Calculated properties

When Sn at the Si position (Sn_Si) (site 3 of 4) in ordered Ge₀.₂₅Si₀.₇₅ in P4̄m2, No. 115 (1-in-24 replacement) is calculated with DFT (LDA) (remark: doubtful: it includes the strain energy of another functional's geometry), the energy of substitution is 0.50 eV.

We ran DFT-PBEsol on Ag1 La3 O6 in P2/m, No. 10 and found that its calculated bandgap energy is 1.14 eV.

When a neutral Ru vacancy defect (Vac_Ru) (next to 6 Ru, 7 Si and 1 Ti) in Ru6 Si5 Ti1 in C2/m, No. 12 (supercell of 36 atoms) is calculated with HSEsol, the electronic DOS in a window of about ±0.4 eV centered on the Fermi energy is 0.162 states/eV per atom.

We ran DFT-r2SCAN on the (101̄0) surface plane of Ni7 Ti5 in P3̄m1, No. 164 (8.2-Å-thick slab) and found that its electronic DOS in a window of about ±0.2 eV centered on the Fermi energy is 1.171 states/eV per atom.

We ran HSE12 on Pt5Pd7 in Cm and found that its electronic DOS in a window of about ±0.4 eV centered on the Fermi energy is 1.064 states/eV per atom.

We ran DFT-HSE06 on ordered Ta₀.₁₂₅Nb₀.₈₇₅N in P6̄m2, No. 187 and found that its E_form is -1.26 eV/atom.

We ran DFT-PBEsol on neutral interstitial Sn (Snᵢ) in Al1 Sn3 Zr5 in P6₃/mcm, No. 193 (supercell of 36 atoms) and found that its electronic DOS in a window of about ±0.4 eV centered on the Fermi energy is 0.590 states/eV per atom.

When Cl substituting for O (5-fold site) in Ba4Ir2O9 in P-3m1 (1 in 18) is calculated with DFT-r2SCAN, the electronic DOS in a window of about ±0.4 eV centered on the Fermi energy is 0.287 states/eV per atom, the spin polarization near EF is -75.96 %, the net magnetic moment of the simulation cell (spin only) is 7 μB and the largest atomic spin magnetic moment is 0.917 μB.

We ran DFT-PBEsol on a neutral Ac vacancy defect (Vac_Ac) in Ac2 Mn1 O2 Se2 in P1̄, No. 2 (supercell of 28 atoms) and found that its net magnetic moment of the simulation cell (spin only) is 1 μB and its largest atomic spin magnetic moment is 3.800 μB.

When the (112̄0) surface plane of C4 Nb2 Ta1 W1 in R3m, No. 160 (6.3-Å-thick slab) is calculated with HSEsol, the workfunction is 4.23 eV.

We ran MS-B86bl on the (101̄0) surface plane of Al1 Ni4 Zn1 Zr2 in P3̄m1, No. 164 (10.5-Å-thick slab) and found that its workfunction is 3.56 eV.

When a neutral Pt vacancy (site 1 of 3) in Pt5Cu3 in R-3m (32-atom cell, Cu-rich) is calculated with r²SCAN+SOC (remark: doubtful), the formation energy E_f is 1.23 eV.

When Sn at the As position (Sn_As) in ordered CoAs₀.₂₅Sb₀.₇₅ in Pmm2, No. 25 (1-in-4 replacement) is calculated with PET-OMAD-S (machine-learned potential), the energy of substitution is 0.06 eV.

We ran DFT-r2SCAN on the (001) surface plane of Fe4 Mn1 in Fmmm, No. 69 (9.9-Å-thick slab) and found that its workfunction is 4.82 eV.

We ran r²SCAN+SOC on Nb4 O5 in P4₂/nmc, No. 137 and found that its electronic DOS in a window of about ±0.4 eV centered on the Fermi energy is 0.293 states/eV per atom.

We ran DFT-PBEsol on Ru2CuAl3 in P4/nmm and found that its second-order elastic constant C33 is 297.0 GPa, its second-order elastic constant C44 is 113.1 GPa, its Hill-averaged Poisson ratio is 0.284, its longitudinal acoustic velocity (polycrystalline average) is 6.541 km s⁻¹, its transverse sound velocity vt of the polycrystalline aggregate is 3.590 km s⁻¹ and its ΘD (elastic) is 506.1 K.